{"compound": "a-SiO2 (4.1 OH/nm²)", "system": "reaction O-[C5H13O2Si]* + HfCl4 → O-HfCl3* + [C5H13O2Si]Cl at a full inhibitor layer of trimethoxy(propyl)silane (bound by Si(nPr)(OMe)3 + H* → SiC5H13O2* + CH4O; 2.8 per nm²), lateral cell area: 1.45 nm²", "method": "r2SCAN+rVV10", "remark": "one patch of a glass that a learned potential made; the slab has a lower form", "qB(reacting O, TS) from Bader charge analysis [e]": -1.56, "qB(reacting Si, TS) from Bader charge analysis [e]": 3.14, "qB(reacting Hf, TS) from Bader charge analysis [e]": 2.55, "qB(reacting Cl, TS) from Bader charge analysis [e]": -0.69}
{"compound": "a-Al2O3 (7.2 OH/nm²)", "system": "reaction Mo(CO)6 → Mo(CO)5* + CO at a full inhibitor layer of butylamine (bound by BuNH2 + OH* → C4H10N* + H2O; 3.6 per nm²), less one molecule per cell,, lateral cell area: 1.11 nm²", "method": "r2SCAN+rVV10", "remark": "an unconfirmed saddle; one patch of a glass that a learned potential made; the slab has a lower form", "qB(reacting O, TS) from Bader charge analysis [e]": -1.40, "qB(reacting Mo, TS) from Bader charge analysis [e]": 1.47, "qB(reacting C, TS) from Bader charge analysis [e]": 1.15}
{"compound": "amorphous HfO2 with 6.7 OH per nm²", "system": "reaction Hf(NEtMe)4 → HfC12H32N4(H)* (in which the surface's O-H bond parts, with what it took from the surface in brackets; Hf(NEtMe)4 = tetrakis(ethylmethylamido)hafnium) at a full inhibitor layer of acetic acid (bound by AcOH + OH* → C2H3O2* + H2O; 6.7 per nm²), less one molecule per cell,, 1.19 nm² cell", "method": "r2SCAN+rVV10", "remark": "one patch of a glass that a learned potential made", "qB(reacting O, TS) from Bader charge analysis [e]": -1.31, "qB(reacting H, TS) from Bader charge analysis [e]": 0.58, "qB(reacting Hf, TS) from Bader charge analysis [e]": 2.50, "qB(reacting N, TS) from Bader charge analysis [e]": -1.18}